PF3 [Pc], no spin by r2SCAN+rVV10 → calculated density 2.25 g/cm3, cohesive energy 4.04 eV/atom
ordered Ba$_{0.5}$Sr$_{0.5}$F$_2$ [P4/mmm] by r2SCAN meta-GGA → calculated density 4.64 g/cm3, formation energy ΔE$_{cp}$ relative to the most competing phases 16 meV/atom, cohesive energy 5.42 eV/atom
TiMo4N3 [I4/mmm] by DFT-LDA → calculated density 8.97 g/cm3, formation energy ΔE$_{cp}$ relative to the most competing phases 62 meV/atom, electronic DOS g(E$_F$) 0.48 per eV per atom
Mg$_2$BiN [P6$_3$/mmc] by r2SCAN meta-GGA → calculated density 6.42 g/cm3, formation energy ΔE$_{cp}$ relative to the most competing phases 26 meV/atom, cohesive energy 3.25 eV/atom, electronic DOS g(E$_F$) 0.09 per eV per atom
NaSbSe$_2$ [P3$_1$12] by r2SCAN+rVV10 → calculated density 4.94 g/cm3, formation energy ΔE$_{cp}$ relative to the most competing phases 18 meV/atom, cohesive energy 3.07 eV/atom; vs measured: NaSbSe2 (β, NaCl type, high-temperature modification, Fm-3m): density 4.68 g/cm³ (directly measured, not X-ray density)
Zr4C3 [C2/c] by r2SCAN meta-GGA → calculated density 6.33 g/cm3, formation energy ΔE$_{cp}$ relative to the most competing phases -7 meV/atom, cohesive energy 7.45 eV/atom, electronic DOS g(E$_F$) 0.27 per eV per atom
chalcopyrite BeSnP$_2$ by r2SCAN meta-GGA → calculated density 3.96 g/cm3, formation energy ΔE$_{cp}$ relative to the most competing phases 5 meV/atom, cohesive energy 3.75 eV/atom
Co3AlO6 [Pc] by r2SCAN meta-GGA → calculated density 5.89 g/cm3, formation energy ΔE$_{cp}$ relative to the most competing phases 11 meV/atom, cohesive energy 5.29 eV/atom
ZrSiO4 [I41/amd] by r2SCAN meta-GGA → calculated density 4.65 g/cm3, formation energy ΔE$_{cp}$ relative to the most competing phases -39 meV/atom; vs measured: density 4.7 g/cm³ (zircon, 298 K)
MnPtO$_4$ [P2$_1$/c] by r2SCAN+U → calculated density 8.12 g/cm3, formation energy ΔE$_{cp}$ relative to the most competing phases 36 meV/atom
LiNbWO6 [R3] by r2SCAN meta-GGA → calculated density 6.02 g/cm3, formation energy ΔE$_{cp}$ relative to the most competing phases 12 meV/atom, cohesive energy 6.24 eV/atom
Pb$_3$Sb$_4$O$_9$ [R3c] by r2SCAN meta-GGA → calculated density 6.88 g/cm3, formation energy ΔE$_{cp}$ relative to the most competing phases 46 meV/atom, cohesive energy 4.08 eV/atom
YZr$_3$MoTc$_7$ [P3m1] by r2SCAN meta-GGA → calculated density 9.05 g/cm3, formation energy ΔE$_{cp}$ relative to the most competing phases 21 meV/atom, cohesive energy 6.16 eV/atom, electronic DOS g(E$_F$) 0.97 per eV per atom
alpha-trifluoramine by r2SCAN+rVV10 → calculated density 2.28 g/cm3, formation energy ΔE$_{cp}$ relative to the most competing phases -490 meV/atom, cohesive energy 2.40 eV/atom
GST-124 [R3m] by r2SCAN+rVV10 → calculated density 6.30 g/cm3, formation energy ΔE$_{cp}$ relative to the most competing phases 15 meV/atom, cohesive energy 2.91 eV/atom; vs measured: GeSb2Te4 (stable, layered, R-3m): density 6.467 g/cm³ (calculated from lattice parameters)
AlHf4S8 [F-43m] by r2SCAN+rVV10 → calculated density 6.18 g/cm3, formation energy ΔE$_{cp}$ relative to the most competing phases 39 meV/atom, cohesive energy 5.89 eV/atom, electronic DOS g(E$_F$) 0.28 per eV per atom